Simulation summary

single Ir adatom at an Ni-substituted A-type step of Ir(111), with every second edge atom replaced by Ni / transition-state theory on RPBE with PBEsol's prefactor (remark: the same calculation in r2SCAN+rVV10 missed its lab check on barriers; the adatom is metastable, as it's lower once it enters or rearranges the surface; the added element's arrangement is assumed) / terrace hopping rate per path at 25 °C: 6000 s⁻¹ / terrace hopping rate per path at 100 °C: 340000 s⁻¹ / terrace hopping rate per path at 250 °C: 3.4e+07 s⁻¹ / terrace hopping rate per path at 400 °C: 4.3e+08 s⁻¹
lone copper adatom at a B step on Cu(111) whose edge has silicon in every second site / transition-state theory on RPBE with r²SCAN+rVV10's prefactor (remark: the same calculation in r2SCAN+rVV10 missed its lab check on barriers; the added element's arrangement is assumed) / terrace hopping rate per path at 25 °C: 3.3e+10 s⁻¹ / terrace hopping rate per path at 100 °C: 7.7e+10 s⁻¹